DFT results

[rev-vdW-DF2] hydroxylated α-cristobalite SiO2(101) (single silanols, 4.9 OH/nm²), band of the umbrella of CH3 bonded to N (one mode per cell) at the reacting site before the step O-Hf(NEtMe)(OH)2* + H2O → O-Hf(OH)3* + HNEtMe (earlier: Hf(NEtMe)4 binds at O-H and loses NEtMe as HNEtMe, then H2O replaces the grafted group's NEtMe with OH, releasing HNEtMe (twice)), cell covering 1.6 square nanometres (remark: such values missed their lab check in r2SCAN+rVV10): harm. freq. = 1405 cm^-1